Computed values

Compound & Case & Theory & Remark & Ru 3d5/2 relative binding energy (substrate line set to zero) [eV] \\
\hline
pristine RuAl (110) facet & surface Ru atom (bonded to H, 6 Al and 4 Ru, and to Si of the adsorbate; 0.1 Å above the adsorbate-free surface's top heavy atom; one of 2 alike) beside reacted SiH3Cl (split into SiH (on Ru), 2 × H (on Ru) and Cl (on Al and Ru)), coverage 1.00 per nm² & PBEsol ΔSCF on r2SCAN+rVV10 geometries & its lab check passed, but had no case like this; other products may be lower & 0.33 \\